Calculated properties

Calculations on substitutional S on Co sites at the Σ11 (113)[1-10] symmetric tilt grain boundary of fluorite-type CoSi2 (area per solute atom of 0.94 nm²) with PBEsol (remark: not checked against measurements; the solute relaxes over 1 Å off that site) yield a min E_seg vs. substitutional solute in bulk CoSi2 (E_seg < 0: segregation favored) of -0.74 eV.